Calculated properties

1. Mg₂Al₂S₂Se₃ (P3̄m1): rVV10 volume per atom 22.6 A^3/atom